BaCr2SnS5 (space group P-1)
functional: DFT (r2SCAN)
formation enthalpy: -1.24 eV/atom

CaAg4O3 (space group P6_3/mmc)
functional: DFT (r2SCAN)
formation enthalpy: -0.82 eV/atom

CoTi2Te5 (space group P3m1)
functional: r2SCAN+rVV10
formation enthalpy: -0.62 eV/atom

Sr2MoO4 (space group I4/mmm)
functional: r2SCAN+U
formation enthalpy: -2.77 eV/atom

GaTiN2 (space group Amm2)
functional: DFT (r2SCAN)
formation enthalpy: -1.23 eV/atom

Ca2C (space group Fm-3m)
functional: DFT (r2SCAN)
formation enthalpy: 0.23 eV/atom

Ru3Pd (space group P63/mmc)
functional: DFT (r2SCAN)
formation enthalpy: 0.21 eV/atom

MgRu2Se5 (space group Cmc2_1)
functional: r2SCAN+rVV10
formation enthalpy: -0.51 eV/atom

Ba2SnO3 (space group Pnma)
functional: DFT (r2SCAN)
formation enthalpy: -2.45 eV/atom

CoSi2Bi (space group P4/nmm)
functional: r2SCAN+rVV10
formation enthalpy: 0.05 eV/atom

molybdenum trifluoride (space group Cmcm)
functional: r2SCAN+U
formation enthalpy: -2.78 eV/atom

Ti4ON4 (space group Cm)
functional: DFT (r2SCAN)
formation enthalpy: -2.06 eV/atom

Mg5SiP2 (space group P-1)
functional: r2SCAN+rVV10
formation enthalpy: -0.55 eV/atom

BeAs2O6 (space group C2)
functional: r2SCAN+rVV10
formation enthalpy: -1.68 eV/atom

Ba3Sr2(BO3)3Cl (space group C222_1), no spin
functional: DFT (r2SCAN)
formation enthalpy: -3.06 eV/atom

Sc3TiO2N2 (space group R-3m)
functional: DFT (r2SCAN)
formation enthalpy: -2.64 eV/atom

Pr2CoO4 (space group Cmce)
functional: r2SCAN+U
formation enthalpy: -2.93 eV/atom

SrZrN2 (space group P-6m2)
functional: DFT (r2SCAN)
formation enthalpy: -1.33 eV/atom

Sc2CrN3 (space group P-3m1)
functional: DFT (r2SCAN)
formation enthalpy: -1.76 eV/atom

Cs4SiTe4 (space group P-43m)
functional: DFT (r2SCAN)
formation enthalpy: -0.99 eV/atom

ScWCu2C (space group C2/m)
functional: DFT (r2SCAN)
formation enthalpy: -0.24 eV/atom

Sc2Mo3Mn4Ga3C6 (space group P-62m)
functional: DFT (r2SCAN)
formation enthalpy: -0.31 eV/atom

Sc8Ni5Ga3 (space group Pm-3m)
functional: DFT (PBEsol)
formation enthalpy: -0.54 eV/atom

Sr2In3N2 (space group C2/m)
functional: DFT (r2SCAN)
formation enthalpy: -0.34 eV/atom

SrWBS5 (space group P2_1/c)
functional: DFT (r2SCAN)
formation enthalpy: -1.06 eV/atom

SmPtGeBr7 (space group P2_1/m)
functional: r2SCAN+rVV10
formation enthalpy: -1.16 eV/atom

Sr3SnO4 (space group Pa-3)
functional: DFT (r2SCAN)
formation enthalpy: -2.59 eV/atom

BaMn3FeF11 (space group C2)
functional: DFT (r2SCAN)
formation enthalpy: -3.05 eV/atom

SrMgIn2O5 (space group P2_1)
functional: DFT (r2SCAN)
formation enthalpy: -2.33 eV/atom

LuFeC2 (space group Amm2)
functional: DFT (PBEsol)
formation enthalpy: -0.33 eV/atom

strontium peroxide (space group C2/c)
functional: DFT (r2SCAN)
formation enthalpy: -2.10 eV/atom
lab value: SrO2 (I4/mmm): formation enthalpy -153.6 kcal/mol (298 K)

Na2Be2Ni7ScAl12O36 (space group Pm)
functional: DFT (r2SCAN)
formation enthalpy: -2.41 eV/atom